Computed values

orthorhombic Ni3Sb | Eliashberg theory (on r2SCAN's linear response, with PBEsol's spin-orbit correction) | Sommerfeld coefficient γ (r2SCAN, SOC-corrected where applicable) 8.28 mJ/(mol K²) | superconducting transition temperature from anisotropic Eliashberg theory in r2SCAN, including any correction for spin-orbit coupling 0.0 K | total EPC strength 0.23 | isotropic Eliashberg Tc (r2SCAN, SOC-corrected where applicable) 0.0 K | r2SCAN λ⟨ω²⟩ with spin-orbit correction where applied 78 meV² | electron-phonon-coupling-weighted log-average phonon energy 16.3 meV
Pb2CdTeO6 (#15), (31-1) facet | DFT-r2SCAN | surface formation energy 0.73 J m-2
titanium vanadium oxide (TiV2O4) (#227) | r2SCAN+U with independent particles and r2SCAN+U's gap, at long wavelengths | Δn(ω→0) in the IPA 0.020 | index of refraction n(λ → ∞) at the independent-particle level 2.67
HoFeO3 (holmium orthoferrite) (#62) | Boltzmann equation in r2SCAN+U | relative contribution of phonon coherences to the lattice thermal conductivity at 300 K (BTE, r2SCAN+U) 9.00 % | mean phonon Γ/ω (r2SCAN+U, 300 K) 2.5 %
intermetallic Sr2CuGa7 (#99) | DFT-r2SCAN | E_form -0.45 eV atom⁻¹
yttrium scandium oxide (YSc4O) (#63), (150) facet | DFT-r2SCAN | workfunction 3.65 eV
MgCdSi2P4 (#82) | full matrix elements in PBEsol, on HSE06's bands | hole mobility calculated with full matrix elements 170 cm²/Vs
zinc-blende CdS (F-43m), temperature: 300, bands: hse06, carriers: holes, doping: 19 | r2SCAN's bands fitted to HSE06's (with spin-orbit coupling) | band gap used in the calculation (HSE06 with spin-orbit coupling) 2.12 eV